Within r2SCAN on r2SCAN+rVV10 geometries, reacted SOCl2 (split into ClOS (on Si) and Cl (on Si)) on hydrogen-terminated silicon (111) with one hydrogen atom on each outermost silicon atom (at a coverage of 0.87/nm²) (remark: other products may be lower) is found to have a shift of the vacuum level by the adsorbate (relative to the adsorbate-free surface) of 0.32 eV. Within r2SCAN on r2SCAN+rVV10 geometries, reacted Zr(NMe2)4 (turned into C8H25N4Zr (with H from the slab, on O)) on OH-terminated amorphous Al2O3 (7.2 OH nm⁻²) (at a coverage of 0.45/nm²) (remark: one small patch, and a learned potential made the glass; the surface is metastable, as it has a lower form; other products may be lower) is found to have a shift of the vacuum level by the adsorbate (relative to the adsorbate-free surface) of -0.08 eV. Reacted HCl (split into Cl (with no bond to the surface) and H (on N)) on NH2-functionalized α-cristobalite SiO2(101) (4.9 groups/nm²) (at a coverage of 0.61/nm²) was studied in r2SCAN on r2SCAN+rVV10 geometries (remark: one of several forms of this termination; the surface is metastable, as it has a lower form; other products may be lower), where its shift of the vacuum level by the adsorbate (relative to the adsorbate-free surface) equals 1.01 eV. Within r2SCAN on r2SCAN+rVV10 geometries, reacted BCl3 (split into BCl2 (on N) and Cl (on Si)) on pristine (10-10) facet of β-phase Si3N4 (at a coverage of 0.76/nm²) (remark: other products may be lower) is found to have a shift of the vacuum level by the adsorbate (relative to the adsorbate-free surface) of 0.10 eV. Within r2SCAN on r2SCAN+rVV10 geometries, intact adsorbed CHF3 on bare (-111) surface of monoclinic ZrO2 (at a coverage of 0.75/nm²) is found to have a shift of the vacuum level by the adsorbate (relative to the adsorbate-free surface) of -0.06 eV. Within r2SCAN on r2SCAN+rVV10 geometries, intact adsorbed NH3 on bare, unpassivated (110) InP (at a coverage of 0.68/nm²) is found to have a shift of the vacuum level by the adsorbate (relative to the adsorbate-free surface) of -0.47 eV. Within r2SCAN on r2SCAN+rVV10 geometries, intact adsorbed hexafluoroacetylacetone (enol) on bare, unpassivated (111) Cu2O (at a coverage of 0.81/nm²) (remark: another termination may be more stable; the surface is metastable, as it has a lower form; includes a rearrangement of the slab; at best metastable, as a reacted form is lower) is found to have a shift of the vacuum level by the adsorbate (relative to the adsorbate-free surface) of 0.44 eV. Intact adsorbed W(NtBu)2(NMe2)2 on surface-hydroxylated m-HfO2(-111) (2.3 OH_t and 2.3 OH_br per nm²) (at a coverage of 0.57/nm²) was studied in r2SCAN on r2SCAN+rVV10 geometries (remark: at best metastable, as a reacted form is lower), where its shift of the vacuum level by the adsorbate (relative to the adsorbate-free surface) equals -0.66 eV. Within r2SCAN on r2SCAN+rVV10 geometries, reacted SiCl4 (split into Cl3Si (on As) and Cl (on Ga)) on bare In0.5Ga0.5As(110) (coverage 0.69 per nm²) (remark: the alloy is an ordered stand-in; other products may be lower) is found to have a shift of the vacuum level by the adsorbate (relative to the adsorbate-free surface) of 0.22 eV. Within r2SCAN on r2SCAN+rVV10 geometries, intact adsorbed AlCl3 on (0001) face of AlN with three quarters of its outermost aluminum atoms bound to OH and the remainder to H2O (at a coverage of 1.00/nm²) (remark: the slab has an unscreened polarization field; the surface is metastable, as it has a lower form; a bond of the surface opens) is found to have a shift of the vacuum level by the adsorbate (relative to the adsorbate-free surface) of 1.86 eV. The adsorbed product of the step O-H* + AlMe2(OiPr) → O-AlMe(OiPr)* + CH4 on OH- and H-passivated Ge(100)-2×1 (one of each per dimer, OH lining one side of the row and H the other) (at a coverage of 0.78/nm²) was studied in r2SCAN on r2SCAN+rVV10 geometries (remark: the product may have lower forms), where its shift of the vacuum level by the adsorbate (relative to the adsorbate-free surface) equals 0.03 eV. Within r2SCAN on r2SCAN+rVV10 geometries, the adsorbed product of the step O-H* + InEt3 → O-InEt2* + C2H6 on hydroxylated wurtzite ZnO(0001), with 5.6 bridging OH per nm² (coverage 0.92 per nm²) (remark: the slab has an unscreened polarization field; the product may have lower forms) is found to have a shift of the vacuum level by the adsorbate (relative to the adsorbate-free surface) of 0.88 eV. The adsorbed product of the step Si-H* + AlCl3 → Si-AlCl2* + HCl on Si0.5Ge0.5(100)-(2×1):H with one H per dimer atom (at a coverage of 0.82/nm²) was studied in r2SCAN on r2SCAN+rVV10 geometries (remark: one random arrangement of the alloy; the product may have lower forms), where its shift of the vacuum level by the adsorbate (relative to the adsorbate-free surface) equals 0.34 eV. The adsorbed product of the step O-GaMe2* → O-Ga(CH2)* + CH4 (earlier: GaMe3 binds at O-H and loses Me as CH4) on hydroxyl-covered β-Ga2O3(010) slab with 5.8 terminal and 5.8 bridging OH per nm² of surface (at a coverage of 0.73/nm²) was studied in r2SCAN on r2SCAN+rVV10 geometries (remark: the product may have lower forms), where its shift of the vacuum level by the adsorbate (relative to the adsorbate-free surface) equals -0.33 eV. Intact adsorbed acetic acid on bare 4H-polytype SiC(11-20) (at a coverage of 0.93/nm²) was studied in r2SCAN on r2SCAN+rVV10 geometries (remark: at best metastable, as a reacted form is lower), where its shift of the vacuum level by the adsorbate (relative to the adsorbate-free surface) equals -0.38 eV. The adsorbed product of the step O-H* + O-Zr(C5H5)(NMe2)2* → (O)2Zr(C5H5)(NMe2)* + HNMe2 (earlier: ZrCp(NMe2)3 binds at O-H and loses NMe2 as HNMe2) on La2O3(0001) (hexagonal, hydroxylated, 10.0 OH/nm²) (at a coverage of 0.83/nm²) was studied in r2SCAN on r2SCAN+rVV10 geometries (remark: one of several forms of this termination; the surface is metastable, as it has a lower form; the product may have lower forms), where its shift of the vacuum level by the adsorbate (relative to the adsorbate-free surface) equals 0.75 eV. Within r2SCAN on r2SCAN+rVV10 geometries, intact adsorbed AlCl3 on hydroxylated anatase TiO2 (001) facet with 4.7 singly coordinated OH groups per nm² (at a coverage of 0.78/nm²) (remark: the real surface's full reconstruction is left out) is found to have a shift of the vacuum level by the adsorbate (relative to the adsorbate-free surface) of 0.74 eV. Intact adsorbed AlMe3 on amorphous Si2N2O with 1.7 NH2, 3.4 OH and 3.4 NH per nm² (coverage 0.85 per nm²) was studied in r2SCAN on r2SCAN+rVV10 geometries (remark: one small patch, and a learned potential made the glass; the surface is metastable, as it has a lower form), where its shift of the vacuum level by the adsorbate (relative to the adsorbate-free surface) equals 0.64 eV.